DFT results

At the r²SCAN level, Sn on Nb's site in NbN (P-6m2) (rich limits set by the pure elements or spontaneous vacancies, ignoring other compounds) (remark: not checked against measurements) shows a Sn impurity formation energy in the Nb-rich limit, referenced to bulk Sn of 5.24 eV and a Sn impurity formation energy in the N-rich limit, referenced to bulk Sn of 2.58 eV.
According to r²SCAN, S trapped at a vacancy of Zr in ZrSi2 (Cmcm) (S next to 2 Si and 5 Zr, host Si displaced off the lattice sites, including the vacancy's formation, S taken from S2 gas, removed Zr referred to the pure element) (remark: not checked against measurements) has a heat of solution without zero-point correction of 3.84 eV and a ZPE-corrected solution energy of 3.86 eV.
At the r²SCAN+rVV10 on rescaled r²SCAN geometries level, S trapped at a vacancy in cubic Al (aluminum) (Fm-3m) (sulfur uptake from gaseous S2 at a site bordered by 9 Al, counting the cost of creating the vacancy) (remark: not checked against measurements) shows a heat of solution without zero-point correction of 0.02 eV and an impurity solution energy after r2SCAN zero-point correction of 0.03 eV.
At the r²SCAN level, Mn replacing N (MnN) in tetragonal TiTaN2 (I41/amd) (ordered phase of the alloy) (remark: not checked against measurements) shows a defect formation energy of dissolved Mn, chemical potentials set by bulk Mn and N2 of 6.38 eV.